Within r²SCAN, BCs3P2 (space group C2/c, #15) is found to have a modulus of elasticity in shear of 7 GPa and a modulus of elasticity in tension of 18 GPa.